First-principles data

| compound | space group | system | functional | remark | result |
|---|---|---|---|---|---|
| MnPd10 | C2/m | (001) surface, 11.8 Å film | vdW-DF2 | - | magnetization M 0.51 μ_B/atom |
| GaAl7As4Sb4 | R3 | neutral Ga-on-As antisite (next to 3 Al and 1 Ga), 32-atom cell, from the pure elements | LAK | doubtful: it includes the strain energy of another functional's geometry | formation enthalpy 1.67 eV |
| Rh8 Sn1 | I4/mmm, tetragonal | - | PET-OMAD-S (machine-learned potential) | - | atomic volume 14.1 Å³/atom |
| HfTi2TaN4 | Pmm2 | neutral Ti-on-Ta antisite, 32-atom cell | r2SCAN meta-GGA | - | N(E) within ~0.4 eV of EF 0.389 states/eV per atom |
| B2 Ba1 O6 Pb1 | R-3, rhombohedral | F(O) defect, 1 in 24 | DFT (PBEsol) | - | total spin magnetic moment of the cell 1 μB; maximum spin magnetic moment on a single atom 0.151 μB |
| Cu4 In1 Sc1 | F-43m, cubic | Zn(Cu) defect, 1 in 16 | HSE06 hybrid DFT | - | ΔE_sub 0.24 eV |
| Ga2 Mg1 Zn6 | Immm, orthorhombic | (010) slab, 14.9 Å film | HSE06 hybrid DFT | - | calculated band gap 0.00 eV |
| Hf3 O8 Si1 | Immm, orthorhombic | - | DFT (PBEsol) | - | atomic volume 11.2 Å³/atom |
| S2 Sb1 Sc4 Te1 | P2/m, monoclinic | - | LAK | - | N(E) within ~0.4 eV of EF 0.457 states/eV per atom |
| Co2 Ge1 | P4/nmm, tetragonal | (001) slab, 17.5 Å film | DFT (PBEsol) | - | N(E) within ~0.2 eV of EF 1.122 states/eV per atom; spin polarisation of the electronic states near the Fermi level -68.54 %; maximum spin magnetic moment on a single atom 1.231 μB |
| Al3 Ti2 Zn1 | - | (100)-oriented slab, about 8 Å thick (on the ordered crystal's own axes) | r2SCAN meta-GGA | - | work function Φ 4.22 eV |
| Sc5 Se5 Te1 | P-1, triclinic | Br(Se) defect (site 3 of 3), 1 in 15 | r2SCAN-L | - | N(E) within ~0.4 eV of EF 0.539 states/eV per atom |
| Cu1 Ni2 Zn5 | I4/mmm, tetragonal | Li(Cu) defect, 1 in 4 | DFT (PBEsol) | - | ΔE_sub -0.12 eV |
| Sc3Sb2Te | P63/mmc | neutral Te interstitial, 48-atom cell, from the pure elements | MACE-MPA-0 (machine-learned potential) | - | formation enthalpy 3.00 eV |
| Fe1 O4 P1 | P-1, triclinic | H(i)^0 defect, 36-atom cell | HSE06 hybrid DFT | - | calculated maximum gap around the Fermi energy 1.795 eV; calculated ε(lowest unoccupied) − ε(highest occupied) 0.266 eV; total spin magnetic moment of the cell 1 μB; maximum spin magnetic moment on a single atom 4.116 μB |
| Ba3 Nb2 O9 Sr1 | P-3m1, trigonal | Hf(Nb) defect, 1 in 4 | DFT (PBEsol) | - | total spin magnetic moment of the cell 0.926 μB; maximum spin magnetic moment on a single atom 0.245 μB |
| As2 Ni5 | C2/c, monoclinic | V(Ni)^0 defect (13-fold site), 28-atom cell, Ni-rich | DFT (PBEsol) | - | formation enthalpy 0.47 eV |
| C2 Ti1 V2 | R-3m, rhombohedral | (11-20) slab, 10.3 Å film | r2SCAN+D3(BJ) | - | work function Φ 3.49 eV |
| La2Pt4Al3Si | P-4m2 | Ni substituting for Pt (site 1 of 3), 1 in 16 | HSE06 hybrid DFT | - | N(E) within ~0.4 eV of EF 0.483 states/eV per atom |
| Ga1 N2 P1 Zr4 | P-6m2, hexagonal | - | HSE06 hybrid DFT | - | N(E) within ~0.2 eV of EF 0.249 states/eV per atom |
| InGa4AlSb6 | Cm | - | PET-MAD-S 1.6 (machine-learned potential) | - | bulk modulus B0 48 GPa |
| In5N2P3 | Cm | neutral P vacancy (site 3 of 3), 30-atom cell | HSE06 hybrid DFT | - | calculated maximum gap around the Fermi energy 0.759 eV; calculated ε(lowest unoccupied) − ε(highest occupied) 0.000 eV |
| Ca2MnPd3As4 | P-4m2 | Zr substituting for Ca, 1 in 8 | r2SCAN+rVV10 | doubtful | total spin magnetic moment of the cell 16.3 μB |
| YPd2Ga | - | (100) film, about 7 Å thick, with In for the outermost Ga | HISS | - | N(E) within ~0.2 eV of EF 0.493 states/eV per atom |